DFT results

When a Ge-on-Sb substitution in a sheet of Bi4Sb2SeTe8 (1 in every 4 substituted) is calculated with PBEsol, the work function is 5.12 eV.